Computed values

| crystal | case | functional | remark | shortest bond from adsorbate O to surface Al [Å] | shortest bond from adsorbate N to surface Al [Å] | C-C bond length within the adsorbate [Å] | C-O bond length within the adsorbate [Å] | C-N bond length within the adsorbate [Å] |
|---|---|---|---|---|---|---|---|---|
| dmap adsorbed on Al-terminated θ-CuAl2(001) precovered with 10.9 O per nm² | 1.83 nm² cell, dmap: 1-dimethylamino-2-propoxide | rev-vdW-DF2 | the surface itself rearranges; the layer has a lower arrangement that the search missed | 1.89 | 2.18 | 1.52 | 1.46 | 1.49 |